Simulation summary

triclinic C30H24Cl2N8O2 in P-1, no. 2
functional: r²SCAN+rVV10 shifted to the HSE06 gap
onset of direct absorption at 1 per μm: 3.65 eV
calculated onset above band gap: 0.03 eV
onset of direct absorption at 10 per μm: 3.70 eV
direct absorption at 589 nm: 0.00 per μm
efficiency of an ideal solar cell 0.5 μm thick by direct absorption: 0.7 %

tetragonal Pt6SnBi in P4/mmm, no. 123
functional: r2SCAN
states at the Fermi level per eV per atom of its element (Pt 5d): 0.34
states at the Fermi level per eV per atom of its element (Sn 5s): 0.025
states at the Fermi level per eV per atom of its element (Sn 5p): 0.27
states at the Fermi level per eV per atom of its element (Bi 6s): 0.14
states at the Fermi level per eV per atom of its element (Bi 6p): 0.49